DFT results

[RPBE//rev-vdW-DF2] reaction Rh(cod)(Cp)* → Rh(cyclo[CCHCHCHCH])(cod)* + H* on Rh(111) precovered with 7.6 CO per nm², 1.57 nm² cell, cod: 1,5-cyclooctadiene: transition-state destabilization relative to the clean surface, both energies referenced to the gas (positive = less stable) = 0.19 eV